{"compound": "wurtzite Al0.75Sc0.25N with compensating vacancies on 4.17% of the cation sites and compensating vacancies on 4.17% of the N sites", "system": "stress-free, one quasi-random Al34Sc12N46 cell, uniform polarization reversal through the layered hexagonal structure", "method": "DFT (PBEsol)", "remark": "not checked against measurements", "polarisation switching barrier [meV per formula unit]": 50.2, "reaction energy of polarization switching, E_final − E_initial, without dopant rearrangement [meV per formula unit]": 1.7}
{"compound": "gallium-doped wurtzite Al0.75Sc0.25N (8.33% of cation sites)", "system": "zero stress, one Al32Sc12Ga4N48 SQS supercell, coherent switching path through the planar layered-hexagonal structure", "method": "HSE06 on r2SCAN+rVV10 geometries", "remark": "not checked against measurements", "polarisation switching barrier [meV per formula unit]": 138.5}
{"compound": "wurtzite-type AlN with zinc substituted on 8.33% and silicon on 8.33% of the cation sites", "system": "(0001) thin film, in-plane biaxial strain -3%, one Al40Zn4Si4N48 quasirandom supercell, homogeneous ferroelectric switching along the path through the planar h-BN-like configuration", "method": "DFT-LDA", "remark": "not checked against measurements", "polarisation switching barrier [meV per formula unit]": 672.0, "reaction energy of polarization switching, E_final − E_initial, without dopant rearrangement [meV per formula unit]": 0.7, "Psp (half the switching charge along c) [μC cm⁻²]": 153.2}
{"compound": "Al-doped polar orthorhombic HfO2 (Pca2₁) with Al on 12.5% of cation sites, compensating vacancies on 3.12% of O sites, and the dopants filling adjacent cation planes normal to b in turn", "system": "tetragonal-phase-mediated homogeneous ferroelectric switching, Hf28Al4O62 supercell, zero external stress", "method": "DFT (PBEsol)", "remark": "not checked against measurements; the tetragonal structure is distorted", "polarisation switching barrier [meV per formula unit]": 71.6, "reaction energy of polarization switching, E_final − E_initial, without dopant rearrangement [meV per formula unit]": 47.2, "Psp (half the switching charge along c) [μC cm⁻²]": 42.5}
{"compound": "polar orthorhombic (Pca21) ZrO2 with Mg on 3.12% of the cation sites and compensating vacancies on 1.56% of the O sites", "system": "(001) film at -3% biaxial strain, one quasi-random Zr31MgO63 cell, uniform polarization reversal with the polar and spacer layers swapping roles", "method": "DFT (PBEsol)", "remark": "not checked against measurements", "polarisation switching barrier [meV per formula unit]": 48.8, "reaction energy of polarization switching, E_final − E_initial, without dopant rearrangement [meV per formula unit]": 28.3, "Psp (half the switching charge along c) [μC cm⁻²]": 59.1}
{"compound": "yttrium-doped wurtzite Al0.75Sc0.25N (8.33% of cation sites)", "system": "(0001) film biaxially strained by -2%, one Al32Sc12Y4N48 SQS, P reversal in 48 f.u., lowest path found, path unconstrained", "method": "DFT (PBEsol)", "remark": "not checked against measurements", "polarisation switching barrier [meV per formula unit]": 67.9}
{"compound": "polar orthorhombic (Pca21) Hf0.5Zr0.5O2 with Nb on 6.25% of the cation sites and N on 3.12% of the anion sites", "system": "stress-free, one quasi-random Hf15Zr15Nb2O62N2 cell, uniform polarization reversal through the tetragonal structure", "method": "DFT (PBEsol)", "remark": "not checked against measurements", "polarisation switching barrier [meV per formula unit]": 51.4, "reaction energy of polarization switching, E_final − E_initial, without dopant rearrangement [meV per formula unit]": -2.3, "Psp (half the switching charge along c) [μC cm⁻²]": 54.0}
{"compound": "polar orthorhombic (Pca21) ZrO2 with Sr on 3.12% of the cation sites and compensating vacancies on 1.56% of the O sites", "system": "(111) film at 0% biaxial strain, one quasi-random Zr31SrO63 cell, lowest unconstrained path found for polarization reversal in 32 formula units", "method": "DFT (PBEsol)", "remark": "not checked against measurements", "polarisation switching barrier [meV per formula unit]": 29.8}
{"compound": "wurtzite AlN with Mg on 16.7% of the cation sites and Hf on 16.7% of the cation sites", "system": "stress-free, one quasi-random Al32Mg8Hf8N48 cell, uniform polarization reversal through the layered hexagonal structure", "method": "DFT (PBEsol)", "remark": "not checked against measurements", "polarisation switching barrier [meV per formula unit]": 75.2, "reaction energy of polarization switching, E_final − E_initial, without dopant rearrangement [meV per formula unit]": -6.2, "Psp (half the switching charge along c) [μC cm⁻²]": 115.2}
{"compound": "lanthanum-doped wurtzite Al0.75Sc0.25N (8.33% of cation sites)", "system": "(0001) thin film, in-plane biaxial strain -2%, one Al32Sc12La4N48 quasirandom supercell, homogeneous ferroelectric switching along the path through the planar h-BN-like configuration", "method": "HSE06 on r2SCAN+rVV10 geometries", "remark": "not checked against measurements", "polarisation switching barrier [meV per formula unit]": 468.1}
{"compound": "Pca2_1 HfO2:W with 12.5% W and 6.25% charge-compensating vacancies, both on the cation sublattice", "system": "zero stress, single Hf26W4O64 SQS, lowest-energy unconstrained switching path found, 32 f.u. reversed", "method": "r2SCAN+rVV10", "remark": "not checked against measurements; the path passes a structure below both polar states; the saddle is unconfirmed", "polarisation switching barrier [meV per formula unit]": 22.2}
{"compound": "vacancy-compensated Sc-doped Pca2₁ HfO2, Sc on 6.25% of cation sites and vacancies on 1.56% of O sites", "system": "ε = -3% (biaxial), (001) film, Hf30Sc2O63 SQS supercell, uniform P reversal, spacer and polar layers trading places", "method": "r2SCAN meta-GGA", "remark": "not checked against measurements", "polarisation switching barrier [meV per formula unit]": 75.6, "reaction energy of polarization switching, E_final − E_initial, without dopant rearrangement [meV per formula unit]": 19.7, "Psp (half the switching charge along c) [μC cm⁻²]": 57.4}
{"compound": "Pca2_1 Hf0.5Zr0.5O2:Sc with 6.25% Sc on the cation sublattice and 1.56% compensating plus 1.56% uncompensated V_O on the O sublattice", "system": "zero stress, single Hf15Zr15Sc2O62 SQS, homogeneous polarization switching via the tetragonal phase", "method": "r2SCAN+rVV10", "remark": "not checked against measurements", "polarisation switching barrier [meV per formula unit]": 39.8, "reaction energy of polarization switching, E_final − E_initial, without dopant rearrangement [meV per formula unit]": 4.1, "Psp (half the switching charge along c) [μC cm⁻²]": 49.4}
{"compound": "vacancy-compensated Ca-doped Pca2₁ ZrO2, Ca on 3.12% of cation sites and vacancies on 1.56% of O sites", "system": "ε = 0% (biaxial), (001) film, Zr31CaO63 SQS supercell, uniform P reversal, spacer and polar layers trading places", "method": "DFT (PBEsol)", "remark": "not checked against measurements", "polarisation switching barrier [meV per formula unit]": 41.7, "reaction energy of polarization switching, E_final − E_initial, without dopant rearrangement [meV per formula unit]": 18.3, "Psp (half the switching charge along c) [μC cm⁻²]": 49.8}
{"compound": "Pca2₁ HfO2 with Y on 12.5% and Nb on 12.5% of the cation sites", "system": "no applied stress, one quasirandom Hf24Y4Nb4O64 supercell, single-domain homogeneous reversal, Pbcm-mediated, O crossing from one side of the cation planes to the other", "method": "DFT-LDA", "remark": "not checked against measurements", "polarisation switching barrier [meV per formula unit]": 141.7, "reaction energy of polarization switching, E_final − E_initial, without dopant rearrangement [meV per formula unit]": 0.7, "Psp (half the switching charge along c) [μC cm⁻²]": 66.8}
{"compound": "wurtzite-type AlN with magnesium substituted on 25% and molybdenum on 8.33% of the cation sites", "system": "zero stress, single Al32Mg12Mo4N48 SQS, lowest-energy unconstrained switching path found, 48 f.u. reversed", "method": "DFT (PBEsol)", "remark": "not checked against measurements; may be too low", "polarisation switching barrier [meV per formula unit]": 75.8}